cubic Cu (#225), Ru_Cu-H_i pair, cell with 108 lattice sites, defect–defect distance 1.69 Å, 3 bridging host atoms, H 3-fold coordinated to Cu by PBEsol on rescaled r2SCAN geometries (remark: not checked against measurements) -> binding energy (positive for attraction) 0.027 eV